When cubic NbNi<sub>7</sub> (Fm-3m) is calculated with DFT (PBEsol), the volume is 11.2 Å³ per atom.

We ran HSEsol on tetragonal Au<sub>2</sub>InBi (P4/mmm) (-0.75% uniaxial deformation along [100]) (remark: doubtful: the k-mesh, or the interpolation on it, may be too coarse) and found that its electronic density of states near the Fermi level (within about 0.2 eV) is 0.417 states/eV per atom, its mean magnitude of the group velocity on the Fermi surface is 9.603 10⁵ m/s, its E<sub>strained</sub> − E<sub>unstrained</sub> is -0.209 meV per atom and its σ (uniaxial, tension positive) is 0.510 GPa.

We ran DFT-LDA on orthorhombic PbH<sub>3</sub>F (Pnma) (remark: doubtful: it includes the strain energy of another functional's geometry) and found that its formation energy per atom is -0.32 eV per atom.

We ran rVV10 on C52H46O4 (P-1) (at 2 GPa) (remark: without LO-TO splitting) and found that its top zone-centre optical mode is 3186 cm^-1.

When hexagonal IrSb (P6<sub>3</sub>/mmc) is calculated with DFT (PBEsol), the C<sub>13</sub> is 118.9 GPa, the C<sub>33</sub> is 359.4 GPa, the C<sub>44</sub> is 77.60 GPa, the isotropic Poisson ratio (VRH) is 0.339, the longitudinal wave speed c<sub>L</sub> in a polycrystal is 4.469 km s⁻¹ and the aggregate shear-wave velocity V<sub>S</sub> is 2.204 km s⁻¹.

We ran r2SCAN meta-GGA on rhombohedral MnRu<sub>2</sub>Ga (R-3m) (under biaxial strain of +0.75% in the (10-10) plane) and found that its net magnetization is 0.00 μB per atom.

In the lab, unstrained SrO (cubic, Fm-3m) shows a density of 5.1 g/cm³ (298 K). We ran HSE06 hybrid DFT on rock-salt SrO (under biaxial strain of +3% in the (110) plane) and found that its ρ is 4.791 g/cc, its mean nearest-neighbor separation is 2.599 Å, its shortest bond length from O to its first coordination sphere is 2.599 Å, its longest O–neighbour distance in the first coordination sphere is 2.661 Å and its relative change in the (110) interplanar spacing is -1.793 %.

We ran EAM (force field) on monoclinic CoPt<sub>3</sub>Pd<sub>4</sub> (C2/m) and found that its volume is 14.3 Å³ per atom.